r²SCAN run on tetragonal LuNi₄As₂ in P4₂/mnm finished: dNN(Ni–As) = 2.36 Å, dNN(Lu–As) = 2.85 Å
r²SCAN run on monoclinic Ni₄CuAl₂ in P2₁/m finished: ε2^inter(0.5 eV) = 76, ε2^inter(0.75 eV) = 40, ε2^inter(1 eV) = 30, ε2^inter(1.25 eV) = 26, ε2^inter(1.5 eV) = 22, ε2^inter(2 eV) = 17
r²SCAN run on rhombohedral Mg₂Pd₃In₂ in R3̄m finished: Vzz(Mg) = -1.30 ×10²¹ V/m², η of the EFG at Mg = 0.00, unsigned quadrupole coupling constant (QCC) of Mg = 6.26 MHz, position of the highest-frequency peak in the magnesium NQR spectrum = 1.88 MHz, Vzz(In) = 12.1 ×10²¹ V/m², η of the EFG at In = 0.00
r²SCAN run on orthorhombic MgSnF₄ in Cmc2₁ finished: calculated logarithmic volume derivative of the minimum direct bandgap = 1.59 eV, bulk modulus of elasticity = 42.4 GPa
HSE06 run on rhombohedral cesium hexafluorouranate(V) (CsUF₆) in R3̄ finished: calculated band gap Eg = 4.33 eV
r²SCAN+U run on Rb3U2PuO9 in P3m1 finished: V/N = 16.4 Å^3/atom
r²SCAN run on hexagonal Mg₁₀Zn₃In₃ in P6̄2m finished: real part of the dielectric function at 633 nm = -32, imaginary part of the relative permittivity at 633 nm = 20
r²SCAN run on orthorhombic rubidium (Rb) in Fddd finished: real part of the dielectric function at 633 nm = -2.4, imaginary part of the relative permittivity at 633 nm = 0.39